r²SCAN+rVV10 predicts that V₆MnCo in Cmmm, No. 65 has an atomic volume of 12.1 Å³/atom.
GW (G0W0@r²SCAN) predicts that BeMg₃S₂Se₂ in R3m, No. 160 has a calculated bandgap energy of 4.52 eV.
HSE06 predicts that Hf₄MnFe₃ in P4/mmm, No. 123 (P = 2 GPa) has a net magnetization of 0.08 μB per atom.
HSE06 gives RuPtAgAl in F4̄3m, No. 216 (remark: doubtful) a ΔH_f of -0.11 eV/atom.